| formula | space group | case | method | remark | result |
|---|---|---|---|---|---|
| baddeleyite-type HfO2 | - | vanadium-on-hafnium substitution, charge +2, spin 1/2, about C1 symmetry, nucleus: O with 1 V at 1.73 Å and 2 Hf at 2.25 to 2.44 Å, 2.58 Å from the atom with the most spin | DFT-HSE06 | a lower, rearranged state exists | p-orbital spin population in the atom's PAW sphere 0.025 electrons |
| the aqueous cleavage of the Si-Ge bond of Si(GeH3)(OH)F-GeH3 (a cluster model of SiGe) by F⁻ | - | 3 further explicit waters, etchant at 1 mol/L, associative path | PBE0-D3(BJ)/SMD//B3LYP-D4 | this method missed its lab check; ωB97M-V's barriers for Ge and SiGe are far above those from measured etch rates | Gibbs energy of activation at 25 °C taken as the largest increase from the reactants or any preceding minimum 32.9 kJ/mol; log10(k_Eyring/s⁻¹) per bond at 25 °C with 1 mol/L etchant 7.0 |
| zinc-blende CdTe | F-43m | P on Te's site next to P on Te's site, charge +1, C2v symmetry, atom: the other of the defect's two P, with 1 P and 3 Cd as neighbours | DFT-r2SCAN | - | Einstein frequency along the stiffest axis (all other atoms fixed) 345 cm⁻¹; second-highest vibrational wavenumber from the single-atom partial Hessian (all other atoms frozen) 268 cm⁻¹; Einstein-oscillator wavenumber ν̃_E for one atom vibrating along its axis of smallest force constant in an otherwise rigid lattice 191 cm⁻¹ |
| gaseous Fe2(acac)3(hfac)2 | - | from the crystal with space group P-1, 2 formula units per primitive cell, an ordered model of a disordered crystal | rev-vdW-DF2 | - | dipole moment μ 7.08 D; average Fe-O bond distance 2.045 Å |
| Ge vacancy near the interface of pseudomorphic Si on Si0.75Ge0.25(001) | - | 7.5 Å into the Si0.75Ge0.25 from interface 1, at a site bonded to 2 Ge + 2 Si | HISS | one site in one model; shallow levels aren't counted; a nearby site is lower; a lower state of another sort isn't counted; includes a wider rearrangement of the stack | stable defect charge at E_F − E_V = 0, with E_V that of Si0.75Ge0.25 2 e; q (E_F at Si0.75Ge0.25 CBM) -2 e |
| hexagonal La2O3 | P-3m1 | N on O's site, net spin 1 μB at charge +2 and 0 μB at charge +1 | HISS | one charge is never the lowest (negative U); this method missed its lab check | E(2+/1+) - E_VBM 2.66 eV; E_CBM - E(2+/1+) 3.23 eV |
| splitting of chemisorbed CHCHCHCHCH into adsorbed CHCHCHCHC and a hydrogen adatom on Si-terminated Mo5Si3(110) | - | - | rev-vdW-DF2 | this method missed its lab check | energy barrier for the surface reaction from the adsorbed initial state 0.98 eV |
| uncovered (111) face of nickel | - | surface Ni atom (bonded to 9 Ni, and to N of the adsorbate; 0.1 Å above the adsorbate-free surface's top heavy atom; one of 2 alike) beside the adsorbed product of the step N2H4 → NHNH2* + H* (N2H4 dissociates at a bond to H), coverage 1.20 per nm² | r2SCAN ΔSCF on r2SCAN+rVV10 geometries | the product may have lower forms; about the mean of a spin-split line | XPS chemical shift of Ni 2p3/2 from the substrate component 0.03 eV; initial-state component of the Ni 2p3/2 binding energy shift with respect to the substrate line -0.12 eV; core-hole screening contribution to the Ni 2p3/2 BE shift relative to the substrate signal 0.15 eV |